First-principles data

When an O atom (bonded to 2 Ga and 1 Zn at 1.83 to 1.94 Å) in amorphous InGaZnO_x (In/Ga/Zn molar ratio 1/1/2) (quenched sample no. 8, free of defects) is calculated with r2SCAN with semicore states (remark: such values missed their lab check; a learned potential made the glass), the NQCC C_Q for ¹⁷O is 5.75 MHz.
We ran r2SCAN+rVV10 with HSE06 band edges on Rh on Cd's site in wurtzite CdSe (P63mc) (remark: such peaks were too low in GaN) and found that its PL peak position for radiative electron capture by the +1 charge state is 0.88 eV.
We ran PBEsol at r2SCAN's lattice on the C_B–V_B complex in c-boron nitride (charge 0, Cs symmetry, atom: the defect's C, with 4 N as neighbours) and found that its highest single-atom vibrational wavenumber with all other atoms frozen is 977 cm-1.
We ran binary-encounter-Bethe (BEB) theory on G0W0 levels//ωB97X-D3(BJ) on gaseous Pd(CO)2 (name: dicarbonylpalladium) (remark: not checked against measurements) and found that its electron-impact ionization rate constant (Maxwellian EEDF, Te = 2 eV) is 6e-16 m³/s, its electron-impact ionization rate constant (Maxwellian EEDF, Te = 3 eV) is 3.8e-15 m³/s, its electron-impact ionization rate constant (Maxwellian EEDF, Te = 5 eV) is 2e-14 m³/s and its electron-impact ionization rate constant (Maxwellian EEDF, Te = 10 eV) is 9.1e-14 m³/s.
We ran r2SCAN on HSE06 geometries on the W_Hf–V_O complex in hafnium zirconate (Pc, #7) (polar orthorhombic phase, Hf and Zr in alternate (001) planes, charge +3, spin 1/2, on the O site with 2 Hf and 2 Zr at a mean 2.19 Å, about C1 symmetry, nucleus: O with 1 W at 1.96 Å, 1 Hf at 2.07 Å and 1 Zr at 2.23 Å, 1.96 Å from the atom with the most spin) (remark: in a test radical the isotropic part was over 25% off the all-electron value) and found that its ¹⁷O isotropic hyperfine coupling constant is -2.40 MHz and its anisotropic ¹⁷O hyperfine coupling constant b (A∥ = a + 2b) is -4.94 MHz.
We ran r2SCAN with semicore states on a Ga atom (bonded to 4 O at 1.82 to 1.91 Å) in amorphous oxide of In and Ga in the atomic ratio 1:2 (quenched sample no. 7, free of defects) (remark: such values missed their lab check; a learned potential made the glass) and found that its ⁷¹Ga NMR quadrupolar coupling parameter C_Q is -25.4 MHz.
When an In atom (bonded to 6 O at 2.12 to 2.34 Å) in amorphous InGaZnO_x (In/Ga/Zn molar ratio 2/1/1) (quenched sample no. 8, free of defects) is calculated with r2SCAN with semicore states (remark: such values missed their lab check, which had only other elements; a learned potential made the glass), the quadrupole coupling constant C_Q of ¹¹⁵In is 220 MHz.
We ran HISS on three-coordinate B bonded to three Si atoms in place of a dangling-bond Si near the Al2O3/Si(001) boundary (0.9 Å beneath the top (001) surface of Si in contact with Al2O3, interface 1) (remark: one site in one model; the same calculation in HSE06 missed its lab check) and found that its (0/-1) charge transition level above the Si VBM is 1.11 eV.
We ran RPBE//rev-vdW-DF2 on SiH3OCH3(ads) on HfSi(210) (Si-term., b < c < a) (remark: the same calculation in rev-vdW-DF2 missed its lab check) and found that its adsorption energy E_ads (negative = bound) is -0.74 eV and its formation energy ΔEf with respect to gaseous CH4, H2O, SiH4 and H2 is 0.04 eV.
We ran r²SCAN on Ta_i in alpha-beryllium monoxide (remark: the spin is unsure; a lower state may be missing; the guest may have taken a host atom's site) and found that its N_unpaired (q = +4) is 1, its N_unpaired (q = +3) is 2 and its N_unpaired (q = +1) is 2.
When the decomposition of surface-bound MoCl4 to surface-bound MoCl3 and Cl on Mo(110) with 10.7 coadsorbed CO per nm² (lateral cell area: 1.12 nm²) is calculated with r2SCAN+rVV10//rev-vdW-DF2 (remark: the same calculation in rev-vdW-DF2 missed its lab check on clean surfaces' barriers; it may split as it lands; a ligand has nearly left the adsorbed molecule; the saddle has no imaginary mode on a rigid slab; the top lies below the separated reactants or products), the energy barrier for the surface reaction from the adsorbed initial state is -0.35 eV.
We ran harmonic transition-state theory on r2SCAN+rVV10//rev-vdW-DF2 on the reaction COH* → OH* + C* on Al/Cu-terminated η2-CuAl(001) (axes b < c < a) (remark: the same calculation in rev-vdW-DF2 missed its lab check on barriers) and found that its log10(kf/s⁻¹) at 200 °C is 12.3, its log10(kf/s⁻¹) at 300 °C is 12.4, its log10(kf/s⁻¹) at 400 °C is 12.6 and its log10 of the reverse rate constant in s⁻¹ at 300 °C, per site at unit coverages is -1.3.